Simulation summary

compound  case  functional  remark  oxygen K-edge photoabsorption onset (defined by σ reaching 0.25 Mb) [eV]  O K-edge absorption centroid position in the 528–548 eV window [eV]  oxygen K-edge absorption peak energy (1st of 3 peaks) [eV]  energy of the 2nd of 3 peaks in the O K-edge XANES [eV]  O K-edge photoabsorption peak location (no. 3 of 3) [eV]
amorphous InGaZnO4 (cooled at 270 K/ps)  O atom (neighbours Ga at 1.85 Å (which has 4 O), Ga at 1.95 Å (5 O), Zn at 2.10 Å (4 O), In at 2.24 Å (5 O); 2.92 Å from the defect) at an O vacancy (charge +2; the missing O was bonded to 2 In and 1 Ga; nearest metals In at 2.6 Å, In at 2.6 Å, Zn at 2.8 Å, In at 2.9 Å and Ga at 3.1 Å), 1 eV broadening, energy scale calibrated to ZnO's measured peak  r²SCAN with a full core hole  such values missed their lab check; a learned potential made the glass  532.71  538.77  534.8  540.2  543.0